Formula; Case; Method; Remark; Effective correlation energy U for defect charge q = -2 [eV]; Effective correlation energy U for defect charge q = -3 [eV]
missing Si atom near the SiO2/4H-SiC(1-100) interface; in 4H-SiC, 3.7 Å from interface 1, site coordinated by 4 C; r2SCAN; "one site in one model; the same calculation in HSE06 missed its lab check"; 0.62; 0.45